Computed values

Q: What does ωB97M-V without VV10//ωB97X-D3(BJ) give for gaseous CrO2(OiPr)2 (name: diisopropoxodioxochromium) (remark: not checked against measurements)?
A: The orientationally averaged static electronic polarizability is 18.8 Å3.